At the PET-OMAD-S (machine-learned potential) level, CaZn2Ga (R-3m) shows an average volume per atom of 20 A^3/atom. At the PET-OMat-S (machine-learned potential) level, Cr4VN3 (P63/mmc) shows an average volume per atom of 10 A^3/atom.